With r2SCAN+D3(BJ), we obtain for Ti<sub>Ta</sub> in AlPt<sub>9</sub>Ta<sub>2</sub> (P4/mmm, tetragonal) (1 in 4) a substitution energy E<sub>sub</sub> of -1.4 eV.
Calculations on Se<sub>F</sub> (site 2 of 3) in Ba<sub>2</sub>F<sub>5</sub> (Ibam, orthorhombic) (1 in 20) with vdW-DF2 (remark: doubtful: it includes the strain energy of another functional's geometry) yield a substitution energy E<sub>sub</sub> of -1.8 eV.
Calculations on Sn<sub>Ti</sub> (site 1 of 4) in CN<sub>4</sub>Ti<sub>8</sub> (P-4m2, tetragonal) (1 in 16) with GGA-PBEsol yield a substitution energy E<sub>sub</sub> of 5.1 eV.
Calculations on Cl<sub>O</sub> (next to 3 Lu) in La<sub>2</sub>LuO<sub>6</sub>Sc (P-6m2, hexagonal) (1 in 24) with r2SCAN+D3(BJ)-ATM (remark: doubtful: the cell, or its vacuum, may be too small for this result) yield a substitution energy E<sub>sub</sub> of 3.4 eV.
With r2SCAN+rVV10, we obtain for In<sub>Si</sub> in B20 nickel monosilicide (1 in 16) a substitution energy E<sub>sub</sub> of 0.8 eV.
Calculations on Sr<sub>K</sub> (next to 2 K and 7 Sb) in KSb (P2<sub>1</sub>/c, monoclinic) (1 in 16) with GGA-PBEsol yield a substitution energy E<sub>sub</sub> of -0.3 eV.
Calculations on In<sub>Mn</sub> (next to 4 Co and 4 Mn) in inverse Heusler CoGaMn<sub>2</sub> (1 in 16) with GGA-PBEsol (remark: doubtful) yield a substitution energy E<sub>sub</sub> of 1.8 eV.
Calculations on Ge<sub>Al</sub> (site 4 of 6) in Al<sub>12</sub>Co<sub>7</sub> (P-1, triclinic) (1 in 24) with MS1 (remark: doubtful: it includes the strain energy of another functional's geometry) yield a substitution energy E<sub>sub</sub> of 0.0 eV.
With HSE, we obtain for Mn<sub>Ga</sub> (site 3 of 4) in Ga<sub>4</sub>InN<sub>5</sub> (Cm, monoclinic) (1 in 12) (remark: doubtful: it includes the strain energy of another functional's geometry) a substitution energy E<sub>sub</sub> of 1.5 eV.
Calculations on Mn<sub>Co</sub> in CoFeHfSi<sub>2</sub> (I-4m2, tetragonal) (1 in 5) with PET-OMat-S (machine-learned potential) yield a substitution energy E<sub>sub</sub> of 0.6 eV.
Calculations on Zn substituting for Pd (site 1 of 3) in Pd3Al (P4/mbm) (1 in 24) with PET-MAD-S 1.6 (machine-learned potential) yield a substitution energy E<sub>sub</sub> of -0.4 eV.
With r2SCAN+rVV10, we obtain for Cd<sub>Ag</sub> (next to 12 Ag) in Ag<sub>7</sub>Ni (Fm-3m, cubic) (1 in 28) a substitution energy E<sub>sub</sub> of -0.2 eV.
Calculations on S<sub>C</sub> (next to 6 V) in CNbV (P3m1, trigonal) (1 in 12) with r²SCAN yield a substitution energy E<sub>sub</sub> of 0.2 eV.
Calculations on Mn<sub>Cu</sub> in AgAl<sub>6</sub>Cu (Fm-3m, cubic) (1 in 4) with HSE (remark: doubtful) yield a substitution energy E<sub>sub</sub> of -0.2 eV.
With GGA-PBEsol, we obtain for Cu substituting for Mg (next to 3 Ga, 2 Mg and 3 Zn) in Mg10Zn3Ga3 (P-62m) (1 in 20) (remark: doubtful) a substitution energy E<sub>sub</sub> of 0.1 eV.
With r2SCAN+SOC, we obtain for Na<sub>Ca</sub> in Ba<sub>2</sub>BiCaO<sub>6</sub> (R-3, rhombohedral) (1 in 4) a substitution energy E<sub>sub</sub> of 5.4 eV.
Calculations on As<sub>Se</sub> in AuS<sub>2</sub>ScSeSn (Cmcm, orthorhombic) (1 in 6) with r2SCAN+D3(BJ)-ATM yield a substitution energy E<sub>sub</sub> of 1.5 eV.
Calculations on N<sub>S</sub> (site 2 of 4) in B<sub>2</sub>S<sub>4</sub>Sr (Cc, monoclinic) (1 in 24) with HSE yield a substitution energy E<sub>sub</sub> of 1.8 eV.
Calculations on Ga substituting for In in InAl2As3 (Cc) (1 in 8) with r²SCAN yield a substitution energy E<sub>sub</sub> of -0.1 eV.
Calculations on Ta<sub>Zr</sub> (site 1 of 2) in HfMoN<sub>3</sub>Zr (P-6m2, hexagonal) (1 in 8) with DFT-LDA (remark: doubtful: it includes the strain energy of another functional's geometry) yield a substitution energy E<sub>sub</sub> of 1.0 eV.
Calculations on Cu substituting for Mg in MgV2O6 (C2/c) (1 in 4) with r2SCAN+D3(BJ) yield a substitution energy E<sub>sub</sub> of 5.3 eV.
With WC, we obtain for Sb<sub>Si</sub> in O<sub>7</sub>Si<sub>2</sub>SrTi (Cmcm, orthorhombic) (1 in 8) (remark: doubtful: it includes the strain energy of another functional's geometry) a substitution energy E<sub>sub</sub> of 6.5 eV.
With r²SCAN, we obtain for Ag<sub>Tl</sub> (site 2 of 2) in AuSbTl (Pna2<sub>1</sub>, orthorhombic) (1 in 8) a substitution energy E<sub>sub</sub> of 0.7 eV.
With r2SCAN+SOC, we obtain for Ti substituting for Ta in TaRhSi (Pnma) (1 in 8) (remark: doubtful: it includes the strain energy of another functional's geometry) a substitution energy E<sub>sub</sub> of -0.4 eV.
Calculations on Br<sub>Te</sub> (next to 3 Ba, 2 Ca and 1 Sr) in Ba<sub>2</sub>CaSrTe<sub>4</sub> (P2/m, monoclinic) (1 in 16) with r²SCAN yield a substitution energy E<sub>sub</sub> of 0.1 eV.
Calculations on O<sub>F</sub> in cesium strontium trifluoride (Pm-3m, cubic) (1 in 21) with r²SCAN yield a substitution energy E<sub>sub</sub> of 4.1 eV.
Calculations on Si substituting for Ti in Ti2Rh (I4/mmm) (1 in 18) with GGA-PBEsol yield a substitution energy E<sub>sub</sub> of -0.6 eV.
With TM, we obtain for Si<sub>Ga</sub> (site 1 of 2) in Al<sub>2</sub>As<sub>3</sub>Ga<sub>4</sub>P<sub>3</sub> (P-4m2, tetragonal) (1 in 16) (remark: doubtful: it includes the strain energy of another functional's geometry) a substitution energy E<sub>sub</sub> of 1.3 eV.
Calculations on Si<sub>Ge</sub> in orthorhombic germanium(II) selenide (1 in 16) with rVV10 yield a substitution energy E<sub>sub</sub> of 0.6 eV.
Calculations on Sn substituting for Al (site 2 of 2) in ScAl2B3N6 (Cm) (1 in 6) with DFT-LDA (remark: doubtful: it includes the strain energy of another functional's geometry) yield a substitution energy E<sub>sub</sub> of 6.2 eV.
Calculations on Sn substituting for Sb (site 3 of 3) in Sr2Pd3CuSb4 (P-4m2) (1 in 16) with HSE yield a substitution energy E<sub>sub</sub> of 0.5 eV.
Calculations on Hf<sub>Ta</sub> (next to 8 Nb) in Nb<sub>5</sub>Ta<sub>4</sub> (P-3m1, trigonal) (1 in 16) with HSE (remark: doubtful: it includes the strain energy of another functional's geometry) yield a substitution energy E<sub>sub</sub> of 0.5 eV.